DFT results

crystal; space group; case; functional; result
GaSbO4; No. 13; -; SCAN+rVV10; median photon energy hν for optical transitions 9.950 eV
ScBiO4; No. 65; +0.5% biaxial strain in the (010) plane; PBEsol; "median photon energy hν for optical transitions 5.462 eV; strain energy E_s 0.732 meV atom⁻¹; average in-plane normal stress (+ tensile, − compressive) 2.161 GPa"
Pb5Sn2S7; No. 12; at 2 GPa; r2SCAN; median photon energy hν for optical transitions 2.734 eV
BaBi2HfO6; No. 146; on the lattice of SrBi2HfO6; r2SCAN; median photon energy hν for optical transitions 6.720 eV